formula  symmetry  theory  V/N [Å³ per atom]
Ba3SSe2  P-3m1  r²SCAN  35.4